Computed values

At the r2SCAN+U level, triclinic Nb3O24P6Ti [P1] shows an electron effective mass of 7.30 m_e.

At the DFT-r2SCAN level, Cu2CrSiS4 [I-42m] shows an electron effective mass of 1.20 m_e.

According to r2SCAN+rVV10, SbP5O15 [P21/m] has an electron effective mass of 0.89 m_e.

According to r2SCAN+rVV10, orthorhombic Br3LiSn [Cmc2_1] has an electron effective mass of 0.82 m_e.

According to r2SCAN+rVV10, triclinic C20H14F4O4 [P-1] has an electron effective mass of 31.00 m_e.

According to r2SCAN+rVV10, rhombohedral BiDy3S8Tl4 [R-3m] has an electron effective mass of 0.40 m_e.

At the r2SCAN+rVV10 level, monoclinic C5H7FO4 [P2_1/c] shows an electron effective mass of 8.80 m_e.

At the DFT-r2SCAN level, TlBa2LaO5 [Cmc21] shows an electron effective mass of 0.44 m_e.

At the r2SCAN+rVV10 level, monoclinic Cs4Sn2Te7 [C2/c] shows an electron effective mass of 1.00 m_e.

According to r2SCAN+U, monoclinic Ba3CoO4 [C2/c] has an electron effective mass of 5.90 m_e.

At the r2SCAN+rVV10 level, triclinic F16H4MgSb2 [P-1] shows an electron effective mass of 0.93 m_e.

At the DFT-r2SCAN level, orthorhombic CaCuHoSSe2 [Cmcm] shows an electron effective mass of 0.62 m_e.

According to DFT-r2SCAN, YBiO2F2 [P-4m2] has an electron effective mass of 0.45 m_e.

At the DFT-r2SCAN level, triclinic F2Ge2O3 [P-1] shows an electron effective mass of 0.36 m_e.

At the r2SCAN+rVV10 level, K3IrCl7 [Cm] shows an electron effective mass of 16.00 m_e.

At the DFT-r2SCAN level, monoclinic FeH4Rb [C2/m] shows an electron effective mass of 1.90 m_e.